{"formula": "bare α-Al2O3(0001)", "case": "surface Al atom (bonded to 3 O, and to I of the adsorbate; 0.4 Å above the adsorbate-free surface's top heavy atom; one of 3 alike) beside intact adsorbed HfI4, coverage 0.73 per nm²", "xc": "HSE06 ΔSCF on r²SCAN+rVV10 geometries", "remark": "its lab check passed, but had no case like this; its calibration, in a metal, may not carry over; at best metastable, as a reacted form is lower", "BE(Al 2p3/2) relative to E_vac of the surface prior to adsorption (single-line experimental calibration) [eV]": 78.82}
{"formula": "bare NiAl(110)", "case": "surface Al atom (bonded to 6 Ni and 4 Al, and to C of the adsorbate; level with the adsorbate-free surface's top heavy atom) beside reacted InMe3 (split into C2H6In (on Al and Ni) and CH3 (on Al and Ni)), coverage 1.08 per nm²", "xc": "PBEsol ΔSCF on r²SCAN+rVV10 geometries", "remark": "its lab check passed, but had no case like this; its calibration, in a metal, may not carry over; other products may be lower", "Fermi-referenced Al 2p3/2 XPS binding energy calibrated to a single measured peak [eV]": 72.70}
{"formula": "silylated SiO2 (α-cristobalite, (101) face) with 2.4 –OSi(CH₃)₃ and 2.4 residual OH per nm²", "case": "Al atom (bonded to 3 C, and to O of the surface) of intact adsorbed AlMe3, coverage 0.61 per nm²", "xc": "r²SCAN ΔSCF on r²SCAN+rVV10 geometries", "remark": "its lab check passed, but had no case like this; one of several forms of this termination; its calibration, in a metal, may not carry over", "BE(Al 2p3/2) relative to E_vac of the surface prior to adsorption (single-line experimental calibration) [eV]": 77.24}
{"formula": "bare AlN(10-10)", "case": "surface Al atom (bonded to 3 N, and to C of the adsorbate; 0.1 Å below the adsorbate-free surface's top heavy atom) beside intact adsorbed CO, coverage 1.08 per nm²", "xc": "PBEsol ΔSCF on r²SCAN+rVV10 geometries", "remark": "its lab check passed, but had no case like this; its calibration, in a metal, may not carry over", "BE(Al 2p3/2) relative to E_vac of the surface prior to adsorption (single-line experimental calibration) [eV]": 78.02}
{"formula": "pristine RuAl (110) facet", "case": "surface Al atom (bonded to 6 Ru and 2 Al, and to O of the adsorbate; 0.1 Å above the adsorbate-free surface's top heavy atom) beside intact adsorbed AlMe2(OiPr), coverage 1.00 per nm²", "xc": "r²SCAN ΔSCF on r²SCAN+rVV10 geometries", "remark": "its lab check passed, but had no case like this; its calibration, in a metal, may not carry over; at best metastable, as a reacted form is lower", "Fermi-referenced Al 2p3/2 XPS binding energy calibrated to a single measured peak [eV]": 72.31}
{"formula": "hydroxylated (-111) face of monoclinic-phase HfO2 bearing 2.3 terminal and 2.3 bridging OH groups per square nanometer", "case": "Al atom (bonded to 3 Cl, and to 2 O of the surface) of intact adsorbed AlCl3, coverage 0.76 per nm²", "xc": "PBEsol ΔSCF on r²SCAN+rVV10 geometries", "remark": "its lab check passed, but had no case like this; its calibration, in a metal, may not carry over", "BE(Al 2p3/2) relative to E_vac of the surface prior to adsorption (single-line experimental calibration) [eV]": 79.33}